DFT results

Calculations on Ca2PI [R-3m] with PET-OMAD-S (machine-learned potential) yield a G_VRH of 21.12 GPa, a VRH Young's modulus of 52.42 GPa, a Poisson's ratio (Hill) of 0.241, a polycrystalline longitudinal sound velocity of 4.227 km s⁻¹, a S-wave velocity of the polycrystalline material of 2.469 km s⁻¹ and a θD from elastic constants of 266.8 K.
Calculations on cubic Li3Bi [Fm-3m] with PBEsol yield a G_VRH of 23.46 GPa, a VRH Young's modulus of 55.82 GPa, an elastic constant C11 of 41.87 GPa, an elastic constant C12 of 24.04 GPa and an elastic constant C44 of 43.80 GPa.